With B2GP-PLYP-D3(BJ)//ωB97X-D3(BJ), we obtain for gaseous CH3OO (name: methylperoxyl radical) an electron affinity (adiabatic) of 1.07 eV.

With CCSD(T)//ωB97X-D3(BJ), we obtain for gaseous Si(iPr)Cl2 (name: dichloro(isopropyl)silicon) an electron affinity (adiabatic) of 2.28 eV.

Calculations on gaseous MeCp (name: methylcyclopentadienyl radical) with B2GP-PLYP-D3(BJ)//ωB97X-D3(BJ) yield an electron affinity (adiabatic) of 1.65 eV.

With ωB97M-V//ωB97X-D3(BJ), we obtain for gaseous SiH(NHMe2) (name: (dimethylamine)hydridosilicon) (remark: not checked against measurements) an adiabatic electron affinity (AEA) with the anion as a loose complex of fragments of 0.14 eV.

Calculations on gaseous AlH2Me (name: dihydrido(methyl)aluminium) with r2SCAN-D4//ωB97X-D3(BJ) (remark: not checked against measurements) yield an electron affinity (adiabatic) of 0.34 eV and a vertical detachment energy of the anion of 0.95 eV.

Calculations on gaseous TeF5 (name: tellurium pentafluoride) with B2GP-PLYP-D3(BJ)//ωB97X-D3(BJ) yield an electron affinity (adiabatic) of 5.29 eV.

With ωB97M-V//ωB97X-D3(BJ), we obtain for gaseous SiHF2Br (name: bromodifluorosilane) (remark: not checked against measurements) an electron affinity (adiabatic) of 0.09 eV and a vertical detachment energy of the anion of 2.45 eV.

With ωB97M-V//ωB97X-D3(BJ), we obtain for gaseous GaMe2(iBu) (name: isobutyldimethylgallium) (remark: not checked against measurements; the ion is at best metastable) an electron affinity (adiabatic) of -0.14 eV and a vertical detachment energy of the anion of 0.64 eV.

With ωB97M-V//ωB97X-D3(BJ), we obtain for gaseous NNN (remark: not checked against measurements) an electron affinity (adiabatic) of 2.51 eV.

Calculations on gaseous CH3CH2CH2S with ωB97M-V//ωB97X-D3(BJ) (remark: not checked against measurements) yield an electron affinity (adiabatic) of 1.91 eV.

With ωB97M-V//ωB97X-D3(BJ), we obtain for gaseous C8H11 (SMILES C[C](C)C1=CC=CC1) (remark: not checked against measurements) an electron affinity (adiabatic) of 0.42 eV.

With PBE0-D3(BJ)//ωB97X-D3(BJ), we obtain for gaseous SiHCl3 (name: trichlorosilane (TCS)) (remark: this method's mean absolute error is over its lab check's limit) an electron affinity (adiabatic) of 0.57 eV.

Calculations on gaseous SeOF4 (name: tetrafluorooxoselenium) with B2GP-PLYP-D3(BJ)//ωB97X-D3(BJ) yield an electron affinity (adiabatic) of 3.74 eV.

Calculations on gaseous SiEtF (name: ethylfluorosilicon) with PBE0-D3(BJ)//ωB97X-D3(BJ) (remark: this method's mean absolute error is over its lab check's limit) yield an electron affinity (adiabatic) of 0.58 eV.

Calculations on gaseous SiH2ClSiH2 with ωB97M-V//ωB97X-D3(BJ) (remark: not checked against measurements) yield an electron affinity (adiabatic) of 2.25 eV.

Calculations on gaseous SnH(py) (name: hydrido(pyridine)tin) with ωB97M-V//ωB97X-D3(BJ) (remark: not checked against measurements; a ground state's spin is unsure; spin-contaminated) yield an electron affinity (adiabatic) of 0.66 eV.

Calculations on gaseous SF2Cl (name: chlorodifluorosulfur) with r2SCAN-D4//ωB97X-D3(BJ) (remark: this method's mean absolute error is over its lab check's limit) yield an electron affinity (adiabatic) of 3.19 eV.

With r2SCAN-D4//ωB97X-D3(BJ), we obtain for gaseous CoCp(CO)(N2) (name: carbonyl(cyclopentadienyl)(dinitrogen)cobalt) (remark: not checked against measurements; the double hybrid and the other functionals disagree; a ground state's spin is unsure; the ion is at best metastable) an electron affinity (adiabatic) of 0.81 eV.

Calculations on gaseous Li (name: lithium atom) with ωB97M-V//ωB97X-D3(BJ) (remark: not checked against measurements) yield an electron affinity (adiabatic) of 0.47 eV.

Calculations on gaseous SnMe2(SMe) (name: (methanethiolato)dimethyltin) with ωB97M-V//ωB97X-D3(BJ) (remark: not checked against measurements) yield an electron affinity (adiabatic) of 2.04 eV.

With PBE0-D3(BJ)//ωB97X-D3(BJ), we obtain for gaseous HfF2(OH)2 (name: difluorodihydroxohafnium) (remark: not checked against measurements; the ion is at best metastable; a dipole-bound anion wouldn't show in this basis) an electron affinity (adiabatic) of -0.22 eV.

With B2GP-PLYP-D3(BJ)//ωB97X-D3(BJ), we obtain for gaseous BCl2(NHMe) (name: dichloro(methylamino)borane) (remark: not checked against measurements; the ion is at best metastable; a dipole-bound anion wouldn't show in this basis) an electron affinity (adiabatic) of -0.70 eV.

With B2GP-PLYP-D3(BJ)//ωB97X-D3(BJ), we obtain for gaseous InH3(PMe3) (name: trihydrido(trimethylphosphine)indium) (remark: not checked against measurements; the ion is at best metastable; a dipole-bound anion wouldn't show in this basis) an adiabatic electron affinity (AEA) with the anion as a loose complex of fragments of -0.21 eV.

With ωB97M-V//ωB97X-D3(BJ), we obtain for gaseous Mo(PMe3)2 (name: bis(trimethylphosphine)molybdenum) (remark: not checked against measurements; a ground state's spin is unsure; more diffuse functions might bind the anion more; the ion is at best metastable) an electron affinity (adiabatic) of -0.38 eV and a vertical detachment energy of the anion of 0.13 eV.